Computed values

We ran r2SCAN+rVV10 with HSE06 band edges on WTe$_2$(001) on BeS(110) (remark: this method failed a lab check: a barrier's change between two metals on one substrate) and found that its electron barrier is 1.48 eV and its hole barrier is 2.60 eV. We ran r2SCAN+rVV10 on Cu(110) on Te(10$\bar{1}$0) and found that its shortest distance across is 2.55 Å and its interface dipole is 0.210 eV. We ran r2SCAN+rVV10 with HSE06 band edges on the CaO(100)/Sc$_2$O$_3$(100) heterojunction and found that its valence offset (film less substrate) is 0.693 eV and its conduction offset (film less substrate) is 0.319 eV. When P63/mmc Os(10-10) on I4/mmm Sr4As2O(110) is calculated with r2SCAN+rVV10, the shortest distance across is 2.56 Å and the interface dipole is 4.29 eV. We ran r2SCAN+rVV10 on P4/mmm MnPt(110) on C2/c LaNbO4(010) (remark: this method failed a lab check: work of separation) and found that its work of separation is 1.43 J/m². We ran r2SCAN+rVV10 on Pm-3m HoHg(111) on P63/mmc Ru(0001) and found that its work of separation is 3.23 J/m², its shortest distance across is 2.68 Å and its contact potential is -2.21 eV. When PrOI(001) on Cu$_2$O(110) is calculated with r2SCAN+rVV10, the shortest distance across is 2.53 Å. When WSi$_2$(110) on Cu$_3$Al(100) is calculated with r2SCAN+rVV10, the work of separation is 3.54 J/m², the shortest distance across is 2.50 Å and the contact potential is -0.650 eV. When Tl(10$\bar{1}$0) on AuSn(10$\bar{1}$0) is calculated with r2SCAN+rVV10, the work of separation is 1.17 J/m², the shortest distance across is 3.04 Å and the contact potential is -0.778 eV. When Y$_4$AlN$_3$ (P6$_3$/mmc) is calculated with r2SCAN, the magnetic moment is 0.00 μB/atom. When MnTe(10$\bar{1}$0) on ZrSiO$_4$(100) is calculated with r2SCAN+rVV10, the work of separation is 0.318 J/m², the shortest distance across is 2.09 Å and the interface dipole is 0.588 eV. We ran r2SCAN+rVV10 on GeSe(001) on GdNbO$_4$(010) and found that its work of separation is 0.373 J/m², its shortest distance across is 2.68 Å and its interface dipole is -0.122 eV. When CoAl(110) on LaAlO3(10−10) (rhombohedral perovskite structure) is calculated with r2SCAN+rVV10 with HSE06 band edges, the electron barrier is 1.87 eV. We ran r2SCAN+rVV10 with HSE06 band edges on the InGaP$_2$(100) [zincblende (110)]/CuGaS$_2$(101) heterojunction and found that its valence offset (film less substrate) is 0.278 eV and its conduction offset (film less substrate) is -0.126 eV. We ran r2SCAN+rVV10 with HSE06 band edges on Cu(110) on Rb$_2$TeCl$_6$(111), coincidence cell 3 (remark: this method failed a lab check: a barrier's change between two metals on one substrate) and found that its electron barrier is 1.36 eV and its hole barrier is 1.72 eV. We ran r2SCAN+rVV10 with HSE06 band edges on a HfSe$_2$/PtSeTe heterobilayer (remark: unreliable, as it has next to no gap; this method failed a lab check: barrier for holes) and found that its hole barrier from the lower sheet into the upper is 0.933 eV.